DFT results

MACE-MPA-0 (machine-learned potential) gives a (10-10)-oriented surface of trigonal Sn2GeSi (space group P-3m1, trigonal) (hydrogen-terminated film, 14.6 Å thick) a surface formation energy with respect to the bulk and H2 molecules of 0.071 J/m².

MACE-MPA-0 (machine-learned potential) predicts that a (0001)-oriented surface of hexagonal SnGe (space group P63/mmc, hexagonal) (hydrogen-terminated film, 14.1 Å thick) has a surface formation energy with respect to the bulk and H2 molecules of 0.320 J/m².

HSE predicts that a (110)-oriented surface of orthorhombic SnGe3 (space group Pmm2, orthorhombic) (hydrogen-terminated film, 3.5 Å thick) (remark: doubtful: it includes the strain energy of another functional's geometry) has a surface formation energy with respect to the bulk and H2 molecules of 0.405 J/m².

LDA gives the (001) surface of SiSn (space group I213) (10.7 Å film, hydrogen-capped) (remark: doubtful: it includes the strain energy of another functional's geometry) a surface formation energy with respect to the bulk and H2 molecules of -0.037 J/m².

GGA-PBEsol gives a (10-11)-oriented surface of hexagonal diamond Si (space group P63/mmc, hexagonal) (hydrogen-terminated film, 13.2 Å thick) a surface formation energy with respect to the bulk and H2 molecules of 0.325 J/m².

SCAN predicts that a (10-10)-oriented surface of hexagonal Ge5Si (space group P-62m, hexagonal) (hydrogen-terminated film, 11.9 Å thick) (remark: doubtful: it includes the strain energy of another functional's geometry) has a surface formation energy with respect to the bulk and H2 molecules of 0.384 J/m².

r²SCAN predicts that a (010)-oriented surface of monoclinic SnGe5 (space group P21/m, monoclinic) (hydrogen-terminated film, 4.1 Å thick) has a surface formation energy with respect to the bulk and H2 molecules of 0.319 J/m².

r²SCAN predicts that a (100)-oriented surface of monoclinic SnGe2 (space group C2/m, monoclinic) (hydrogen-terminated film, 9.0 Å thick) has a surface formation energy with respect to the bulk and H2 molecules of 0.724 J/m².